Formula & Symmetry & Theory & Result \\
\hline
Al$_2$Se$_3$ & I4$_1$md, #109 & mBEEF & effective mass of electrons 0.44 m0 \\
SrLaPSe & R3m, #160 & LAK & direction-averaged hole mass m$_h$ (harmonic mean) 0.805 m0 \\